Computed values

tetragonal VGa₃ (100) surface [I4/mmm, tetragonal], t_film = 5.5 Å by PET-OMat-S (machine-learned potential) => surface energy 1.31 J/m²
tetragonal YGe (001) surface [I4₁/amd, tetragonal], t_film = 10.6 Å by r2SCAN+rVV10 (remark: doubtful: it includes the strain energy of another functional's geometry) => surface energy 1.13 J/m²
monoclinic Zr₈N₃O₂ (110) surface [C2/m, monoclinic], t_film = 16.5 Å by vdW-DF3-opt2 (remark: doubtful: it includes the strain energy of another functional's geometry) => surface energy 2.04 J/m²
tetragonal HfNiSi₂ (100) surface [P4/nmm, tetragonal], t_film = 7.3 Å by GGA-PBEsol => surface energy 2.14 J/m²
GaAlPAs [P3m1], (11-20) surface, 3.9 Å film by HSE => surface energy 0.62 J/m²
trigonal LaAlWO₆ (112̄0) surface [P312, trigonal], t_film = 7.6 Å by r2SCAN+D3(BJ) => surface energy 1.52 J/m²
monoclinic Sr₂Pd₂Bi₃ (100) surface [C2/m, monoclinic], t_film = 15.9 Å by r2SCAN+SOC (remark: doubtful: it includes the strain energy of another functional's geometry) => surface energy 0.39 J/m²
Zr5C4N [Immm], (010) surface, 9.3 Å film by r²SCAN => surface energy 1.70 J/m²